* Mo3WSe2Te6, sheet: DFT (r2SCAN) (remark: doubtful: it includes the strain energy of another functional's geometry) enthalpy of mixing from the two-dimensional end members W₂SeTe₃ and Mo₂SeTe₃ of the same structure type -0.277 meV atom⁻¹
* MoW₃Se₂Te₆, nanosheet: DFT (r2SCAN) (remark: doubtful: it includes the strain energy of another functional's geometry) enthalpy of mixing from the two-dimensional end members W₂SeTe₃ and Mo₂SeTe₃ of the same structure type 0.980 meV atom⁻¹